Computed values

aqueous oxidation of the Si-Sb bond of SiH2(OH)-SbH2 (a cluster model of antimony-doped silicon) by H2O2 with HF, 3 further explicit waters, etchant at 1 mol/L, its parts already together, one-step oxidation
functional: r2SCAN-D4/SMD//B3LYP-D4
remark: this method missed its lab check
Gibbs energy of the reactant complex relative to the separated reactants (25 °C): 12.7 kJ/mol
Gibbs energy of the transition state relative to the separated reactants (Si-O forms, Sb-O forms, Si-Sb breaks, O-O breaks and 3 H transfers, 25 °C): 57.4 kJ/mol
Gibbs energy of the product complex relative to the separated reactants (25 °C): -425.5 kJ/mol

aqueous cleavage of the Si-B bond of SiF3-BH3⁻ (a cluster model of boron-doped silicon) by water, 3 further explicit waters, in pure water, associative path
functional: LC-ωPBE-D3(BJ)/SMD//B3LYP-D4
remark: this method missed its lab check
Gibbs energy of the reactant complex relative to the separated reactants (25 °C): 28.9 kJ/mol
Gibbs energy of the first transition state relative to the separated reactants (Si-O forms and 2 H transfers, 25 °C): 118.2 kJ/mol
Gibbs energy of the first intermediate relative to the separated reactants (adduct, 25 °C): 98.2 kJ/mol
Gibbs energy of the second transition state relative to the separated reactants (H transfer, 25 °C): 136.2 kJ/mol
Gibbs energy of the second intermediate relative to the separated reactants (adduct, 25 °C): 2.8 kJ/mol
Gibbs energy of the third transition state relative to the separated reactants (Si-B breaks, 25 °C): 27.8 kJ/mol

NH2O⁻-mediated Si–O bond scission in the SiO2 model cluster Si(OSiH3)3-OH in water, 3 further explicit waters, etchant at 1 mol/L, associative path
functional: LC-ωPBE-D3(BJ)/SMD//B3LYP-D4
remark: this method missed its lab check
Gibbs energy of the reactant complex relative to the separated reactants (25 °C): -28.9 kJ/mol
Gibbs energy of the first transition state relative to the separated reactants (Si-O forms and H transfer, 25 °C): 18.6 kJ/mol
Gibbs energy of the intermediate relative to the separated reactants (adduct, 25 °C): -6.6 kJ/mol
Gibbs energy of the second transition state relative to the separated reactants (Si-O breaks, 25 °C): 62.7 kJ/mol
Gibbs energy of the product complex relative to the separated reactants (25 °C): 42.4 kJ/mol

the aqueous cleavage of the Si-C bond of Si(OH)2F-CH2SiH3 (a cluster model of SiC or SiCO) by F⁻ with NH4⁺, 3 further explicit waters, etchant at 1 mol/L, its parts already together, associative path
functional: LC-ωPBE-D3(BJ)/SMD//B3LYP-D4
remark: this method missed its lab check
Gibbs energy of the reactant complex relative to the separated reactants (25 °C): 8.9 kJ/mol
Gibbs energy of the first transition state relative to the separated reactants (Si-F forms, 25 °C): 32.5 kJ/mol
Gibbs energy of the intermediate relative to the separated reactants (adduct, 25 °C): 22.2 kJ/mol
Gibbs energy of the second transition state relative to the separated reactants (Si-C breaks and H transfer, 25 °C): 165.5 kJ/mol
Gibbs energy of the product complex relative to the separated reactants (25 °C): -69.8 kJ/mol

wet-etch step in which HF in water breaks the Sn-O bond of the SnO2 cluster model SnF3-OSn(OH)3, 3 further explicit waters, etchant at 1 mol/L, a path on which the metal first binds the new group
functional: LC-ωPBE-D3(BJ)/SMD//B3LYP-D4
remark: this method missed its lab check; includes the metal's uptake of water; the metal may hold too few waters; forms with a further bridge, which can be much lower, were left out
Gibbs energy of the reactant complex relative to the separated reactants (25 °C): -138.8 kJ/mol
Gibbs energy of the first transition state relative to the separated reactants (Sn-F forms and H transfer, 25 °C): -99.7 kJ/mol
Gibbs energy of the intermediate relative to the separated reactants (with the bond whole and a new group other than water on the metal, 25 °C): -175.2 kJ/mol
Gibbs energy of the second transition state relative to the separated reactants (Sn-O breaks, 25 °C): -104.7 kJ/mol
Gibbs energy of the product complex relative to the separated reactants (25 °C): -145.6 kJ/mol

cleavage of the Si–O bond of a SiF2-O unit in the ring cluster SiF2O(SiH2O)3 (modelling SiO2) by H3PO4 in aqueous solution, 3 further explicit waters, etchant at 1 mol/L, associative path
functional: ωB97M-V/C-PCM//B3LYP-D4
remark: this method missed its lab check
Gibbs energy of the reactant complex relative to the separated reactants (25 °C): 19.3 kJ/mol
Gibbs energy of the first transition state relative to the separated reactants (Si-O forms, 25 °C): 25.3 kJ/mol
Gibbs energy of the first intermediate relative to the separated reactants (adduct, 25 °C): 24.3 kJ/mol
Gibbs energy of the second intermediate relative to the separated reactants (adduct, 25 °C): 57.2 kJ/mol
Gibbs energy of the third transition state relative to the separated reactants (Si-O breaks, 25 °C): 63.2 kJ/mol
Gibbs energy of the product complex relative to the separated reactants (25 °C): 44.5 kJ/mol

Si–N bond scission by aqueous HF/HCl in the SiN_x model cluster Si(NH2)2(OH)-NH2, 3 further explicit waters, etchant at 1 mol/L, its parts already together, associative path
functional: ωB97M-V/SMD//B3LYP-D4
remark: this method missed its lab check
Gibbs energy of the reactant complex relative to the separated reactants (25 °C): -36.9 kJ/mol
Gibbs energy of the first transition state relative to the separated reactants (Si-O forms, 25 °C): -27.5 kJ/mol
Gibbs energy of the first intermediate relative to the separated reactants (adduct, 25 °C): -61.2 kJ/mol
Gibbs energy of the second transition state relative to the separated reactants (2 H transfers, 25 °C): -40.5 kJ/mol
Gibbs energy of the second intermediate relative to the separated reactants (adduct, 25 °C): -97.5 kJ/mol
Gibbs energy of the third transition state relative to the separated reactants (2 H transfers, 25 °C): -78.0 kJ/mol

aqueous cleavage of the Sn-O bond of Sn(OH)3-OGa(OH)2(H2O) (a cluster model of an oxide of In, Ga, Zn or Sn, such as IGZO or ITO) by water, 3 further explicit waters, in pure water, hydrolysis
functional: LC-ωPBE-D3(BJ)/SMD//B3LYP-D4
remark: this method missed its lab check; includes the metal's uptake of water; the metal may hold too few waters; forms with a further bridge, which can be much lower, were left out
Gibbs energy of the reactant complex relative to the separated reactants (25 °C): -65.6 kJ/mol
Gibbs energy of the product complex relative to the separated reactants (25 °C): -53.1 kJ/mol

scission of the Ge–O linkage in Ge(GeH3)2(OH)–OGeH3 (cluster representing the native oxide on Ge) by the OH⁻ anion in water, 3 further explicit waters, etchant at 1 mol/L, associative path
functional: PBE0-D3(BJ)/SMD//B3LYP-D4
remark: this method missed its lab check
Gibbs energy of the reactant complex relative to the separated reactants (25 °C): 10.3 kJ/mol
Gibbs energy of the first transition state relative to the separated reactants (Ge-O forms and H transfer, 25 °C): 42.3 kJ/mol
Gibbs energy of the intermediate relative to the separated reactants (adduct, 25 °C): 31.7 kJ/mol
Gibbs energy of the second transition state relative to the separated reactants (Ge-O breaks, 25 °C): 35.7 kJ/mol
Gibbs energy of the product complex relative to the separated reactants (25 °C): 10.4 kJ/mol

H3O⁺-mediated Si–O bond hydrolysis in SiF3–OSiH3 (SiO2 cluster model) in aqueous solution, 6 further explicit waters, etchant at 1 mol/L, associative path
functional: PBE0-D3(BJ)/SMD//B3LYP-D4
remark: this method missed its lab check; probably too high, as the hydronium must stay beside the bond
Gibbs energy of the reactant complex relative to the separated reactants (25 °C): 30.7 kJ/mol
Gibbs energy of the first transition state relative to the separated reactants (Si-O forms, 25 °C): 39.7 kJ/mol
Gibbs energy of the first intermediate relative to the separated reactants (adduct, 25 °C): 26.5 kJ/mol
Gibbs energy of the second intermediate relative to the separated reactants (adduct, 25 °C): 23.5 kJ/mol
Gibbs energy of the third transition state relative to the separated reactants (H transfer, 25 °C): 37.4 kJ/mol
Gibbs energy of the third intermediate relative to the separated reactants (adduct, 25 °C): 38.7 kJ/mol

aqueous cleavage of the Si-Ge bond of SiH-Ge at a corner of a ten-atom cage cut from silicon and capped with H, as on a (111) face, with Si elsewhere (a cluster model of SiGe) by HF, 3 further explicit waters, etchant at 1 mol/L, associative path
functional: ωB97M-V/C-PCM//B3LYP-D4
remark: this method missed its lab check
Gibbs energy of the reactant complex relative to the separated reactants (25 °C): 39.2 kJ/mol
Gibbs energy of the first transition state relative to the separated reactants (Si-F forms and H transfer, 25 °C): 99.9 kJ/mol
Gibbs energy of the first intermediate relative to the separated reactants (adduct, 25 °C): 96.6 kJ/mol
Gibbs energy of the second intermediate relative to the separated reactants (with the bond broken and a new group on the center, 25 °C): 99.8 kJ/mol
Gibbs energy of the third transition state relative to the separated reactants (H transfer, 25 °C): 99.0 kJ/mol
Gibbs energy of the product complex relative to the separated reactants (25 °C): 7.1 kJ/mol

the aqueous cleavage of the Si-O bond of Si(OSiH3)(OH)F-OSiH3 (a cluster model of SiO2) by water (helped by NH3), 3 further explicit waters, etchant at 1 mol/L, associative path
functional: ωB97M-V/SMD//B3LYP-D4
remark: this method missed its lab check
Gibbs energy of the reactant complex relative to the separated reactants (25 °C): 5.2 kJ/mol
Gibbs energy of the first transition state relative to the separated reactants (Si-O forms and H transfer, 25 °C): 42.9 kJ/mol
Gibbs energy of the intermediate relative to the separated reactants (adduct, 25 °C): 6.5 kJ/mol
Gibbs energy of the second transition state relative to the separated reactants (Si-O breaks, 25 °C): 48.1 kJ/mol
Gibbs energy of the product complex relative to the separated reactants (25 °C): 15.1 kJ/mol

H3O⁺-mediated Zr–O bond hydrolysis in Zr(OH)F2–OZr(OH)3 (ZrO2 cluster model) in aqueous solution, 3 further explicit waters, etchant at 1 mol/L, hydrolysis
functional: ωB97M-V/C-PCM//B3LYP-D4
remark: this method missed its lab check; includes the metal's uptake of water; the metal may hold too few waters; forms with a further bridge, which can be much lower, were left out
Gibbs energy of the reactant complex relative to the separated reactants (25 °C): -170.8 kJ/mol
Gibbs energy of the transition state relative to the separated reactants (Zr-O breaks, 25 °C): -101.1 kJ/mol
Gibbs energy of the product complex relative to the separated reactants (25 °C): -127.3 kJ/mol

wet-etch step in which HF in water breaks the Ta-O bond of the Ta2O5 cluster model TaO(OH)2-OTaO(OH)2, no further explicit waters, etchant at 1 mol/L, a path on which the metal first binds the new group
functional: PBE0-D3(BJ)/SMD//B3LYP-D4
remark: this method missed its lab check; includes the metal's uptake of water; the metal may hold too few waters; forms with a further bridge, which can be much lower, were left out
Gibbs energy of the reactant complex relative to the separated reactants (25 °C): -10.3 kJ/mol
Gibbs energy of the first transition state relative to the separated reactants (Ta-F forms and H transfer, 25 °C): -2.5 kJ/mol
Gibbs energy of the intermediate relative to the separated reactants (with the bond whole and a new group other than water on the metal, 25 °C): -61.8 kJ/mol
Gibbs energy of the second transition state relative to the separated reactants (Ta-O breaks, 25 °C): 1.4 kJ/mol
Gibbs energy of the product complex relative to the separated reactants (25 °C): -16.6 kJ/mol

GeH(OH)2-GeH3/H2O etch reaction (germanium cluster model, Ge-Ge bond breaking, H3PO4-assisted, aqueous), 3 further explicit waters, etchant at 1 mol/L, direct path with no adduct
functional: PBE0-D3(BJ)/SMD//B3LYP-D4
remark: this method missed its lab check
Gibbs energy of the reactant complex relative to the separated reactants (25 °C): 6.7 kJ/mol
Gibbs energy of the first transition state relative to the separated reactants (Ge-O forms, Ge-Ge breaks and H transfer, 25 °C): 145.9 kJ/mol
Gibbs energy of the intermediate relative to the separated reactants (with the bond broken and a new group on the center, 25 °C): 136.9 kJ/mol
Gibbs energy of the second transition state relative to the separated reactants (2 H transfers, 25 °C): 134.6 kJ/mol
Gibbs energy of the product complex relative to the separated reactants (25 °C): 19.8 kJ/mol

wet-etch step in which HF in water breaks the Zr-O bond of the ZrO2 cluster model Zr(OH)3-OZr(OH)3, 1 further explicit water, etchant at 1 mol/L, a path on which the metal first binds the new group
functional: ωB97M-V/C-PCM//B3LYP-D4
remark: this method missed its lab check; includes the metal's uptake of water; the metal may hold too few waters; forms with a further bridge, which can be much lower, were left out
Gibbs energy of the reactant complex relative to the separated reactants (25 °C): -20.7 kJ/mol
Gibbs energy of the first transition state relative to the separated reactants (Zr-F forms and H transfer, 25 °C): -22.7 kJ/mol
Gibbs energy of the first intermediate relative to the separated reactants (with the bond whole and a new group other than water on the metal, 25 °C): -99.7 kJ/mol
Gibbs energy of the second transition state relative to the separated reactants (H transfer, 25 °C): -45.1 kJ/mol
Gibbs energy of the second intermediate relative to the separated reactants (with the bond whole and a new group other than water on the metal, 25 °C): -90.4 kJ/mol
Gibbs energy of the product complex relative to the separated reactants (25 °C): -34.6 kJ/mol

Si(OH)3-NHSiH3 + HF reaction in water (Si–N bond breaking, silicon nitride cluster model), 1 further explicit water, etchant at 1 mol/L, associative path
functional: LC-ωPBE-D3(BJ)/SMD//B3LYP-D4
remark: this method missed its lab check
Gibbs energy of the reactant complex relative to the separated reactants (25 °C): 24.9 kJ/mol
Gibbs energy of the first transition state relative to the separated reactants (Si-F forms, 25 °C): 63.3 kJ/mol
Gibbs energy of the intermediate relative to the separated reactants (adduct, 25 °C): -15.9 kJ/mol
Gibbs energy of the second transition state relative to the separated reactants (Si-N breaks, 25 °C): -4.9 kJ/mol
Gibbs energy of the product complex relative to the separated reactants (25 °C): -31.1 kJ/mol

H2O2-mediated Al–O bond scission in the Al2O3 model cluster Al(OH)F(H2O)-OAl(OH)2(H2O) in water without cleavage of the etchant's O–O bond, 3 further explicit waters, etchant at 1 mol/L, a path on which the metal first binds the new group
functional: PBE0-D3(BJ)/SMD//B3LYP-D4
remark: this method missed its lab check; includes the metal's uptake of water; the metal may hold too few waters; forms with a further bridge, which can be much lower, were left out
Gibbs energy of the reactant complex relative to the separated reactants (25 °C): -19.7 kJ/mol

Ge(GeH3)3-GeH3 germanium cluster model with its Ge-Ge bond oxidized by H2O2 and F⁻ in aqueous solution, 3 further explicit waters, etchant at 1 mol/L, its parts already together, one-step oxidation
functional: ωB97M-V/SMD//B3LYP-D4
remark: this method missed its lab check
Gibbs energy of the reactant complex relative to the separated reactants (25 °C): 21.7 kJ/mol
Gibbs energy of the transition state relative to the separated reactants (2 Ge-O bonds form, Ge-Ge breaks, O-O breaks and H transfer, 25 °C): 160.8 kJ/mol
Gibbs energy of the product complex relative to the separated reactants (25 °C): -308.7 kJ/mol

cleavage of the Ge–Ge bond in Ge(OH)F2-GeH3 (Ge cluster model) by F⁻ in aqueous solution, 3 further explicit waters, etchant at 1 mol/L, associative path
functional: r2SCAN-D4/SMD//B3LYP-D4
remark: this method missed its lab check
Gibbs energy of the reactant complex relative to the separated reactants (25 °C): 21.3 kJ/mol
Gibbs energy of the first transition state relative to the separated reactants (Ge-F forms and Ge-O forms, 25 °C): 81.6 kJ/mol
Gibbs energy of the first intermediate relative to the separated reactants (adduct, 25 °C): 25.5 kJ/mol
Gibbs energy of the second transition state relative to the separated reactants (Ge-Ge breaks, 25 °C): 125.0 kJ/mol
Gibbs energy of the second intermediate relative to the separated reactants (with the bond broken and a new group on the center, 25 °C): 104.5 kJ/mol
Gibbs energy of the third transition state relative to the separated reactants (2 H transfers, 25 °C): 101.4 kJ/mol

F⁻/NH4⁺ attack on the Si–N bond of Si(OSiH3)3–NHSiH3 (SiON cluster model) in water, 3 further explicit waters, etchant at 1 mol/L, its parts already together, associative path
functional: ωB97M-V/C-PCM//B3LYP-D4
remark: this method missed its lab check
Gibbs energy of the reactant complex relative to the separated reactants (25 °C): 36.4 kJ/mol
Gibbs energy of the first transition state relative to the separated reactants (Si-F forms, 25 °C): 47.0 kJ/mol
Gibbs energy of the first intermediate relative to the separated reactants (adduct, 25 °C): 22.1 kJ/mol
Gibbs energy of the second transition state relative to the separated reactants (H transfer, 25 °C): 58.3 kJ/mol
Gibbs energy of the second intermediate relative to the separated reactants (adduct, 25 °C): 22.7 kJ/mol
Gibbs energy of the third transition state relative to the separated reactants (Si-N breaks, 25 °C): 46.8 kJ/mol

cleavage of the Si–C bond in Si(OSiH3)(OH)2-CH3, a molecular model of low-k organosilicate glass, by aqueous H3PO4, 3 further explicit waters, etchant at 1 mol/L, direct path with no adduct
functional: ωB97M-V/C-PCM//B3LYP-D4
remark: this method missed its lab check
Gibbs energy of the reactant complex relative to the separated reactants (25 °C): 12.5 kJ/mol
Gibbs energy of the transition state relative to the separated reactants (Si-O forms, Si-C breaks and 3 H transfers, 25 °C): 182.8 kJ/mol
Gibbs energy of the product complex relative to the separated reactants (25 °C): -80.6 kJ/mol

H2O2-mediated In–O bond scission in the In2O3 model cluster In(OH)2(H2O)-OIn(OH)2(H2O) in water without cleavage of the etchant's O–O bond, 3 further explicit waters, etchant at 1 mol/L, a path on which the metal first binds the new group
functional: LC-ωPBE-D3(BJ)/SMD//B3LYP-D4
remark: this method missed its lab check; includes the metal's uptake of water; the metal may hold too few waters; forms with a further bridge, which can be much lower, were left out
Gibbs energy of the reactant complex relative to the separated reactants (25 °C): -41.6 kJ/mol
Gibbs energy of the first transition state relative to the separated reactants (In-O forms and H transfer, 25 °C): -12.6 kJ/mol
Gibbs energy of the intermediate relative to the separated reactants (with the bond whole and a new group other than water on the metal, 25 °C): -46.3 kJ/mol
Gibbs energy of the second transition state relative to the separated reactants (In-O breaks, 25 °C): -7.4 kJ/mol
Gibbs energy of the product complex relative to the separated reactants (25 °C): -15.1 kJ/mol

breaking of the Si–O bond in the SiO2 model compound Si(OSiH3)(OH)F-OSiH3 by HF combined with HCl under aqueous conditions, 3 further explicit waters, etchant at 1 mol/L, its parts already together, associative path
functional: LC-ωPBE-D3(BJ)/SMD//B3LYP-D4
remark: this method missed its lab check
Gibbs energy of the reactant complex relative to the separated reactants (25 °C): 20.3 kJ/mol
Gibbs energy of the first transition state relative to the separated reactants (Si-F forms and H transfer, 25 °C): 56.4 kJ/mol
Gibbs energy of the first intermediate relative to the separated reactants (adduct, 25 °C): 47.1 kJ/mol
Gibbs energy of the second intermediate relative to the separated reactants (adduct, 25 °C): 35.7 kJ/mol
Gibbs energy of the third transition state relative to the separated reactants (Si-O breaks, 25 °C): 46.2 kJ/mol
Gibbs energy of the product complex relative to the separated reactants (25 °C): 17.3 kJ/mol